First-principles data

formula  symmetry  case  method  result  lab value
CoPO4 (cobalt(III) phosphate)  Cmcm  spin-restricted  r2SCAN meta-GGA  calculated density 4.53 g/cm3; energy of cohesion 5.09 eV atom⁻¹  -
CsRh3O6  C2/m  -  r2SCAN meta-GGA  calculated density 6.53 g/cm3; formation energy with respect to competing phases 24 meV/atom; energy of cohesion 4.51 eV atom⁻¹; electronic DOS g(E_F) 0.20 per eV per atom  -
SrTm2O4  Cmcm  -  r2SCAN meta-GGA  calculated density 8.18 g/cm3; formation energy with respect to competing phases 36 meV/atom  -
barium gallium selenide BaGa2Se4  I422  -  r²SCAN+rVV10  calculated density 4.93 g/cm3; formation energy with respect to competing phases 8 meV/atom; energy of cohesion 3.99 eV atom⁻¹  BaGa2Se4 (SrAl2Se4 type, Cccm): density = 4.78 g/cm³ (directly measured density)
CuInSe2  Pna21  -  r²SCAN+rVV10  calculated density 5.77 g/cm3; formation energy with respect to competing phases 7 meV/atom; energy of cohesion 3.58 eV atom⁻¹  CuInSe2 (I-42d): cohesive energy = 3.239 eV per atom (heat of atomization); CuInSe2 (chalcopyrite, I-42d): density = 5.77 g/cm³
tantalum gold nitride Ta3Au4N2  P6_3/mmc  -  r2SCAN meta-GGA  calculated density 17.22 g/cm3; formation energy with respect to competing phases 48 meV/atom; energy of cohesion 5.80 eV atom⁻¹; electronic DOS g(E_F) 0.19 per eV per atom  -
Sr5NiPt2Zn2 intermetallic  Cmcm  -  r2SCAN meta-GGA  calculated density 6.01 g/cm3; formation energy with respect to competing phases 56 meV/atom; energy of cohesion 3.28 eV atom⁻¹; electronic DOS g(E_F) 0.46 per eV per atom  -
lanthanum gallium aluminum oxide La2GaAlO6  C2/m  -  r²SCAN+U  calculated density 6.89 g/cm3  -